Computed values

1. Pm-3m PrHg(110) on Pm-3m RuAl(110): r²SCAN+rVV10 separation work 3.05 J/m², minimum distance across the interface d_min 2.79 Å, ΔΦ (PrHg relative to RuAl) -1.70 eV
2. film of cubic ZnSe (100) on orthorhombic BaSiO3 (001): r²SCAN+rVV10 separation work 0.819 J/m², minimum distance across the interface d_min 1.94 Å, dipole potential step across the interface 2.21 eV
3. F-43m InP(111)A on R3m InSe(0001), fit 2: r²SCAN+rVV10 separation work 0.384 J/m², minimum distance across the interface d_min 3.09 Å, dipole potential step across the interface -0.0308 eV
4. film of rhombohedral ZnPdF6 (01-12) on rhombohedral InGaZnO4 (11-20): r²SCAN+rVV10 separation work 0.753 J/m², minimum distance across the interface d_min 1.84 Å, dipole potential step across the interface 1.42 eV
5. film of orthorhombic BiCuS2 (001) on rhombohedral CuAlO2 (01-12): r²SCAN+rVV10 separation work 0.752 J/m², minimum distance across the interface d_min 2.19 Å, dipole potential step across the interface 0.373 eV
6. film of cubic BeS (110) on cubic K2Te (110): r²SCAN+rVV10 separation work 0.482 J/m², minimum distance across the interface d_min 2.52 Å, dipole potential step across the interface 1.47 eV
7. film of cubic NiAl (110) on orthorhombic Ni3B (010): r²SCAN+rVV10 separation work 4.16 J/m², minimum distance across the interface d_min 2.24 Å, ΔΦ (NiAl relative to Ni3B) -0.0605 eV
8. film of cubic YNiBi (110) on cubic GaAs (110): r²SCAN+rVV10 separation work 1.31 J/m², minimum distance across the interface d_min 2.36 Å, dipole potential step across the interface -0.921 eV
9. I4/mmm ZrAl3(101) on Fm-3m Cu(100), fit 2: r²SCAN+rVV10 separation work 3.19 J/m², minimum distance across the interface d_min 2.29 Å, ΔΦ (ZrAl3 relative to Cu) -0.206 eV
10. film of orthorhombic YGe (111) on trigonal Sb2Te (0001): r²SCAN+rVV10 separation work 0.757 J/m², minimum distance across the interface d_min 2.77 Å, ΔΦ (YGe relative to Sb2Te) -0.594 eV
11. Al (001)–YF3 (111) interface: r²SCAN+rVV10 (remark: this method failed a lab check: a work of adhesion's change between two substrates) ideal work of separation (W_sep) 0.440 J/m², work of adhesion W_ad (at most 2γ_metal) 0.435 J/m², contact angle (CA) 130 deg
12. film of cubic NbRuSb (110) on cubic InP (110): r²SCAN+rVV10 separation work 2.23 J/m², minimum distance across the interface d_min 2.35 Å, dipole potential step across the interface 0.182 eV
13. film of hexagonal Zr2InN (10-10) on orthorhombic AlGaN2 (010) [wurtzite (10-10)]: r²SCAN+rVV10 (remark: this method failed a lab check: work of separation) separation work 1.56 J/m²
14. film of cubic CoSi (110) on hexagonal MnBi (10-10): r²SCAN+rVV10 separation work 1.65 J/m², minimum distance across the interface d_min 2.59 Å, ΔΦ (CoSi relative to MnBi) 0.605 eV
15. film of monoclinic Nb2Se3 (10-1) on monoclinic Ta2Se3 (10-1): r²SCAN+rVV10 separation work 0.667 J/m², minimum distance across the interface d_min 2.97 Å, ΔΦ (Nb2Se3 relative to Ta2Se3) 0.250 eV
16. film of rhombohedral RbLaO2 (10-11) on orthorhombic CaBr2 (100), coincidence cell 3: r²SCAN+rVV10 separation work 0.657 J/m², minimum distance across the interface d_min 2.10 Å, dipole potential step across the interface -2.76 eV
17. film of cubic Ag (100) on orthorhombic CaZrO3 (010): r²SCAN+rVV10 (remark: this method failed a lab check: work of separation) separation work 1.02 J/m²
18. film of cubic SrTiO3 (100) on tetragonal Cu2CdSnS4 (001): r²SCAN+rVV10 separation work 0.880 J/m², minimum distance across the interface d_min 1.93 Å, dipole potential step across the interface 0.0889 eV
19. film of tetragonal ZrSiS (001) on orthorhombic SrRuO3 (010), coincidence cell 2: r²SCAN+rVV10 separation work 0.813 J/m², minimum distance across the interface d_min 2.41 Å, ΔΦ (ZrSiS relative to SrRuO3) 0.0521 eV
20. film of cubic Rh (111) on orthorhombic AlO2H (100): r²SCAN+rVV10 (remark: this method failed a lab check: work of separation) separation work 0.597 J/m²
21. film of cubic Bi4Si3O12 (110) on tetragonal ZrO2 (100): r²SCAN+rVV10 separation work 1.10 J/m², minimum distance across the interface d_min 2.06 Å, dipole potential step across the interface -0.0229 eV
22. I41/amd Sn(101) on Pm-3m HoMg(110): r²SCAN+rVV10 separation work 2.11 J/m², minimum distance across the interface d_min 2.89 Å, ΔΦ (Sn relative to HoMg) 0.333 eV
23. P63/mmc Mg(10-11) on Pca21 HfO2(110): r²SCAN+rVV10 (remark: this method failed a lab check: work of separation) separation work 1.40 J/m²
24. Os (0001)–Sb2O3 (100) interface: r²SCAN+rVV10 (remark: this method failed a lab check: a work of adhesion's change between two substrates) ideal work of separation (W_sep) 0.870 J/m², work of adhesion W_ad (at most 2γ_metal) 0.867 J/m², contact angle (CA) 140 deg
25. film of cubic Cu (100) on cubic PaAs (100): r²SCAN+rVV10 separation work 2.38 J/m², minimum distance across the interface d_min 2.53 Å, ΔΦ (Cu relative to PaAs) 1.34 eV
26. film of cubic KCl (100) on tetragonal K2UO4 (001): r²SCAN+rVV10 separation work 0.481 J/m², minimum distance across the interface d_min 2.81 Å, dipole potential step across the interface 0.979 eV
27. Cu (111)–polar orthorhombic hafnia-structured ZrO2 (210) interface: r²SCAN+rVV10 (remark: this method failed a lab check: a work of adhesion's change between two substrates) ideal work of separation (W_sep) 1.06 J/m², work of adhesion W_ad (at most 2γ_metal) 1.06 J/m², contact angle (CA) 115 deg [expt.: Cu on ZrO2: work of adhesion = 0.65 J/m² (liquid metal)]
28. film of cubic SrF2 (110) on cubic SiGe (110), coincidence cell 2: r²SCAN+rVV10 separation work 0.223 J/m², minimum distance across the interface d_min 3.08 Å, dipole potential step across the interface -0.207 eV
29. film of cubic Dy2O3 (110) on cubic GaN (110): r²SCAN+rVV10 separation work 1.68 J/m², minimum distance across the interface d_min 1.88 Å, dipole potential step across the interface -2.26 eV
30. Pm-3m NiAl(110) on P3121 GaAsO4(01-12): r²SCAN+rVV10 (remark: this method failed a lab check: work of separation) separation work 1.38 J/m²
31. film of orthorhombic ZnCl2 (010) on TiO2 (110) [P4_2/mnm]: r²SCAN+rVV10 separation work 0.699 J/m², minimum distance across the interface d_min 1.96 Å, dipole potential step across the interface 0.949 eV
32. Cmc21 WP2(010) on Fm-3m Al(100): r²SCAN+rVV10 separation work 1.69 J/m², minimum distance across the interface d_min 2.35 Å, ΔΦ (WP2 relative to Al) 0.732 eV